When Se substituting for P (next to 2 Ga and 2 In) in In3Ga5P2Sb6 [Pmm2] (1 in 4) is calculated with PBEsol, the substitution energy E_sub is -0.23 eV.